Ba3Sr/amorphous ZrO2 by DFT (r2SCAN) (remark: a learned potential made the glass) → work function of the separated electrode 2.402 eV
IrRu/amorphous HfO2 by DFT (r2SCAN) (remark: a learned potential made the glass) → work function of the separated electrode 4.673 eV, work of separation W_sep without relaxation 2.113 J/m²
largely disordered Tl/amorphous ZrO2, interfacial oxygen 4.5 nm⁻² by DFT (r2SCAN) (remark: a learned potential made the glass) → work function of the separated electrode 4.683 eV
PbTa/amorphous HfSiO4 by DFT (r2SCAN) (remark: a learned potential made the glass) → work function of the separated electrode 4.105 eV, work of separation W_sep without relaxation 0.147 J/m²
crystalline AgIr/amorphous HfO2, interfacial oxygen 2 nm⁻² by DFT (r2SCAN) (remark: a learned potential made the glass) → work function of the separated electrode 5.380 eV, work of separation W_sep without relaxation 2.098 J/m²
Mn3Pt/amorphous ZrO2 by DFT (r2SCAN) (remark: a learned potential made the glass) → work function of the separated electrode 4.529 eV, work of separation W_sep without relaxation 2.570 J/m²
crystalline Mo/amorphous HfSiO4 by DFT (r2SCAN) (remark: a learned potential made the glass) → work function of the separated electrode 4.604 eV, work of separation W_sep without relaxation 1.367 J/m²
crystalline Os/amorphous HfO2, interfacial oxygen 4.5 nm⁻² by DFT (r2SCAN) (remark: a learned potential made the glass) → work function of the separated electrode 5.835 eV, work of separation W_sep without relaxation 1.558 J/m²